{"formula": "As1 Ba1 O7 Re1", "sg": "P2_1", "xc": "r2SCAN meta-GGA", "theoretical density [g/cm3]": 5.37, "energy relative to the most stable decomposition products [meV/atom]": 20, "cohesive energy (E_coh) [eV per atom]": 5.29}
{"formula": "O1 Sc2 Si1 Sn1 Tb2", "sg": "C2/m", "xc": "r2SCAN meta-GGA", "theoretical density [g/cm3]": 6.49, "energy relative to the most stable decomposition products [meV/atom]": 2, "density of states at the Fermi level [per eV per atom]": 0.48}
{"formula": "Ni2 Se3", "sg": "Pbcn", "xc": "r²SCAN+rVV10", "theoretical density [g/cm3]": 7.06, "energy relative to the most stable decomposition products [meV/atom]": 63, "cohesive energy (E_coh) [eV per atom]": 3.89, "density of states at the Fermi level [per eV per atom]": 0.49}
{"formula": "O5 Ta1 V1", "sg": "Pnma", "xc": "r2SCAN meta-GGA", "theoretical density [g/cm3]": 4.50, "energy relative to the most stable decomposition products [meV/atom]": -39, "cohesive energy (E_coh) [eV per atom]": 6.67}